Calculated properties

[r2SCAN] tetragonal Ni4CaGeP2 (space group P4/mmm, tetragonal): plasma energy = 4.35 eV, Fermi-surface rms average of vF = 4.33 ×10⁵ m/s, ρ0λ product = 11.5 ×10⁻¹⁶ Ω m², minimum plasma frequency = 3.33 eV, maximum plasma frequency = 4.79 eV, ρλ along the most favorable axis = 9.62 ×10⁻¹⁶ Ω m²
[r2SCAN] trigonal Ga2Nb3ZrC2 (space group P3m1, trigonal): plasma energy = 3.51 eV, Fermi-surface rms average of vF = 4.38 ×10⁵ m/s, ρ0λ product = 18.8 ×10⁻¹⁶ Ω m², minimum plasma frequency = 2.77 eV, maximum plasma frequency = 3.82 eV, ρλ along the most favorable axis = 16.4 ×10⁻¹⁶ Ω m²
[r2SCAN+U] Sr3Ni2O6 (space group I4/mmm): plasma energy = 1.65 eV, Fermi-surface rms average of vF = 2.18 ×10⁵ m/s, ρ0λ product = 44.2 ×10⁻¹⁶ Ω m², minimum plasma frequency = 0.01 eV, maximum plasma frequency = 2.03 eV, ρλ along the most favorable axis = 29.5 ×10⁻¹⁶ Ω m²
[r2SCAN] MnCu4Sn (space group F-43m): plasma energy = 3.75 eV, Fermi-surface rms average of vF = 7.01 ×10⁵ m/s, ρ0λ product = 25.7 ×10⁻¹⁶ Ω m²